Ba1 Sn2 Te3 (P-3m1, trigonal), ordering with P-3m1 symmetry, 17% of pairs unlike; r2SCAN; total energy with respect to the P-3m1 configuration with 33% unlike-atom pairs -12.64 meV atom⁻¹
Al3SbAs2 (P-3m1), P3m1 order with 17% unlike pairs; HSE06 (remark: doubtful: it includes the strain energy of another functional's geometry); total energy with respect to the P-3m1 configuration with 33% unlike-atom pairs 0.174 meV atom⁻¹
Mg1 Sr2 Te3 (P-3m1, trigonal), ordering with P3m1 symmetry, 33% of pairs unlike; HSE06; total energy with respect to the P-3m1 configuration with 33% unlike-atom pairs 0.000 meV atom⁻¹
Ti2CN (P-3m1), P-3m1 order with 100% unlike pairs; TPSS (remark: doubtful: it includes the strain energy of another functional's geometry); total energy with respect to the P-3m1 configuration with 33% unlike-atom pairs 13.17 meV atom⁻¹
As1 In3 Sb2 (P-3m1, trigonal), ordering with P3m1 symmetry, 33% of pairs unlike; PBEsol+D3(BJ) (remark: doubtful: it includes the strain energy of another functional's geometry); total energy with respect to the P-3m1 configuration with 33% unlike-atom pairs 0.616 meV atom⁻¹
Ba2PbS3 (P-3m1), P3m1 order with 33% unlike pairs; PET-OMat-S (machine-learned potential); total energy with respect to the P-3m1 configuration with 33% unlike-atom pairs 0.000 meV atom⁻¹
Ba3 O1 S2 (P-3m1, trigonal), ordering with P3m1 symmetry, 33% of pairs unlike; SevenNet-l3i5 (machine-learned potential); total energy with respect to the P-3m1 configuration with 33% unlike-atom pairs 0.001 meV atom⁻¹
Se1 Sn3 Te2 (P3m1, trigonal), ordering with P3m1 symmetry, 33% of pairs unlike; r2SCAN0 (remark: doubtful: it includes the strain energy of another functional's geometry); total energy with respect to the P-3m1 configuration with 33% unlike-atom pairs -0.149 meV atom⁻¹
S2 Se4 Sn3 (P-3m1, trigonal), ordering with P-3m1 symmetry, 17% of pairs unlike; PBEsol+D3(BJ) (remark: doubtful: it includes the strain energy of another functional's geometry); total energy with respect to the P-3m1 configuration with 33% unlike-atom pairs -0.259 meV atom⁻¹
Sr2YO3 (P-3m1), P-3m1 order with 17% unlike pairs; WC (remark: doubtful: it includes the strain energy of another functional's geometry); total energy with respect to the P-3m1 configuration with 33% unlike-atom pairs 13.31 meV atom⁻¹
Pb3 S2 Te1 (P-3m1, trigonal), ordering with P3m1 symmetry, 33% of pairs unlike; HSE06; total energy with respect to the P-3m1 configuration with 33% unlike-atom pairs 0.140 meV atom⁻¹
Fr2 I3 K1 (P-3m1, trigonal), ordering with P3m1 symmetry, 17% of pairs unlike; PET-MAD-S 1.6+D3(BJ) (machine-learned potential); total energy with respect to the P-3m1 configuration with 33% unlike-atom pairs -1.040 meV atom⁻¹